{"compound": "α-cristobalite SiO₂(101) surface with 4.9 single silanol groups per nm²", "system": "band of the O-H stretch of OH bonded to Hf and In (mixed with the O-H stretch of OH bonded to Hf; one mode per cell) at the reacting site after the step Hf-O-H* + InMe3 → Hf-O-InMe2* + CH4 (earlier: HfCl4 binds at O-H and loses Cl as HCl, then H2O replaces the grafted group's Cl with OH, releasing HCl (three times)), slab model with a cell area of 1.6 nm²", "method": "rev-vdW-DF2", "remark": "not checked against measurements; the product may have lower forms", "absolute IR intensity A per cell (E-field perpendicular to the surface) [km/mol]": 0.8}